First-principles data

[BEEF-vdW] GaTa2C MAX phase, substitutional Bi impurity at the Ga site (BiGa), on 1 of 8 sublattice sites (remark: doubtful: it includes the strain energy of another functional's geometry): ΔE_sub = 2.2 eV
[r²SCAN+rVV10] triclinic Ti5Zr3PN7 [P1, triclinic], closely spaced dopants (remark: doubtful: the reference from which the result counts may be unsound): defect pairing energy (negative when pairing is favourable) = -0.552 eV